First-principles data

With r²SCAN, we obtain for C transport along the coincidence interface of Cu(111) with Ti(0001) (4:3 coincidence cell, rotation angle 30°, Ti strained by -0.6% and -0.6%) (remark: this method missed its lab check; an idealized interface) a relative energy of substitutional C, referenced to the most stable C state there of 0.72 eV.

With RPBE, we obtain for C diffusion along the coincidence interface of Cu(111) with Ta-terminated WC-type TaN(0001) (matched at 4:3 surface cells, rotated by 30°, TaN strained by -0.6% and -0.6%) (remark: the same calculation in r2SCAN missed its lab check; an idealized interface) a relative energy of substitutional C, referenced to the most stable C state there of 0.71 eV.